First-principles data

With PBEsol, we obtain for SmAsTe(010) (Pnma) (film thickness 8.1 Å) a surface energy σ of 0.82 J m-2.

Calculations on Pd substituting for Pt in MgTiIrPt (I-4m2) (1 in 8) with r2SCAN (remark: doubtful: the average over energy may be far from the value at the Fermi level itself, and can even change the other way) yield a near-Fermi-level density of states (DOS, window half-width ≈ 0.4 eV) of 0.339 states/eV per atom.

Calculations on Sr4SeSI4 (C2/m) with r2SCAN+D3(BJ) yield a ρ of 4.237 g/cm3, a nearest-neighbor distance averaged over all atoms of 3.161 Å, a cell length a of 22.88 Å, a length of lattice vector b of 4.515 Å, a unit cell dimension c of 7.822 Å and a conventional unit cell angle β of 110.0 °.

Calculations on HfMoO5 (hafnium molybdenum oxide) (C2/c) with PBEsol (remark: doubtful: it relaxed to a cell whose proportions differ from the given one's by over 8%) yield a transverse sound velocity v_t of the polycrystalline aggregate of 2.139 km s⁻¹ and a Debye temperature Θ_D from the average sound velocity of 275.1 K.

With r2SCAN-L, we obtain for a Ga-for-Ta substitution (Ga_{Ta}) in TaSi4C5 (P3m1) (1 of 4 replaced) a near-Fermi-level density of states (DOS, window half-width ≈ 0.4 eV) of 0.085 states/eV per atom.

Calculations on a Ca-for-Sr substitution (Ca_{Sr}) (site 2 of 2) in Sr3Fe2CoO9 (strontium iron cobalt oxide) (P-3m1) (1 of 9 replaced) with PBEsol yield a ΔE_sub of 0.19 eV.

With r2SCAN+rVV10, we obtain for a Sb-for-Co substitution (Sb_{Co}) in Co2AlSi2 (cobalt aluminum silicide) (P-3m1) (1 of 12 replaced) a near-Fermi-level density of states (DOS, window half-width ≈ 0.4 eV) of 0.251 states/eV per atom.

Calculations on TiAl7 (C2/m) with HSEsol yield a near-Fermi-level density of states (DOS, window half-width ≈ 0.4 eV) of 0.401 states/eV per atom.

With mTASK, we obtain for a Ge-for-In substitution (Ge_{In}) in damiaoite (PtIn2) (1 of 16 replaced) a near-Fermi-level density of states (DOS, window half-width ≈ 0.4 eV) of 0.371 states/eV per atom.

With PET-OMat-S (machine-learned potential), we obtain for ordered Ga0.8Al0.2As0.6Sb0.4 (R3m) a lowest zone-center optical phonon frequency (negative if imaginary) of 35.62 cm-1.

With HISS, we obtain for tetragonal PbO a calculated widest gap in the density of states around E_F of 2.152 eV and a calculated energy separation between the highest filled and lowest empty states of 2.152 eV. In the lab, it shows a band gap of 1.9 eV (tetragonal, indirect).

With r2SCAN, we obtain for CoPd2Ge5Sb3 (P1) (remark: doubtful: the cell and its end members may not have kept one structure) an enthalpy of mixing ΔH_mix from the P-1 end members CoPd2Sb8 and CoPd2Ge8 of 41.63 meV/atom.

With r2SCAN, we obtain for a neutral vacancy on the Ta sublattice (V_{Ta}) (next to 3 Se and 3 Te) in TaWSe2Te2 (P3m1) (calculated in a cell of 36 atoms) a near-Fermi-level density of states (DOS, window half-width ≈ 0.4 eV) of 0.332 states/eV per atom.

Calculations on ordered IrSbTe0.5S0.5 (P2_1) with PBEsol yield a formation energy per atom of -0.42 eV per atom.

Calculations on FeGeO3 clinopyroxene(110) (film thickness 13.0 Å) with PET-OMat-S (machine-learned potential) yield a surface energy σ of 0.67 J m-2.

With HSE06, we obtain for intermetallic NbMnIrAl(110) (F-43m) (film thickness 6.4 Å) (remark: doubtful: it includes the strain energy of another functional's geometry) a surface energy σ of 1.65 J m-2.